Computed values

crystal, system, theory, remark, result
amorphous indium-zinc oxide (1:3 In:Zn), "O atom (bonded to 1 In and 3 Zn; 3.68 Å from the defect) at interstitial H (charge +1; as a hydroxyl; nearest metals Zn at 2.4 Å, Zn at 2.4 Å, Zn at 2.5 Å, Zn at 2.9 Å and Zn at 2.9 Å)", HSE06 on r²SCAN geometries, such values missed their lab check; a learned potential made the glass, ¹⁷O quadrupole coupling constant (C_Q) -2.11 MHz
amorphous InGaZnO4 (a-InGaZnO4), "O atom (bonded to 2 In, 1 Ga and 1 Zn at 1.90 to 2.25 Å), quenched sample no. 2, free of defects", LAK on r²SCAN geometries, such values missed their lab check; a learned potential made the glass, ¹⁷O quadrupole coupling constant (C_Q) -3.66 MHz
amorphous indium-gallium oxide (3:1 In:Ga), "O atom (bonded to 4 In; 3.27 Å from the defect) at an O vacancy (charge 0; the missing O was bonded to 3 In; nearest metals In at 1.7 Å, In at 2.0 Å, In at 2.1 Å, In at 3.7 Å and In at 3.7 Å)", r²SCAN, such values missed their lab check; a learned potential made the glass; the structure isn't a minimum in HSE06; it may ionize in a larger cell, ¹⁷O quadrupole coupling constant (C_Q) 0.60 MHz; electric-field-gradient (EFG) asymmetry η 0.56
a-InGaZnO (In:Ga:Zn = 3:1:2), "O atom (bonded to 2 In and 1 Ga at 1.83 to 2.22 Å), quenched sample no. 2, free of defects", r²SCAN with semicore states, such values missed their lab check; a learned potential made the glass, ¹⁷O quadrupole coupling constant (C_Q) 4.61 MHz